Computed values

Al2Tc3Si4 [#5] / r2SCAN / formation energy from the elements: -0.55 eV per atom
Ta2La3N6 [#139], (001)-oriented surface / r2SCAN / surface energy per unit area: 1.09 J m-2